First-principles data

| Formula | System | Theory | Energy relative to the unstrained cell [meV/atom] | Mean in-plane stress, positive in tension [GPa] |
|---|---|---|---|---|
| griceite (LiF) | (111) biaxial strain, ε∥ = +1%, ε⊥ = 0 | PET-OMat-S (machine-learned potential) | 0.767 | 1.483 |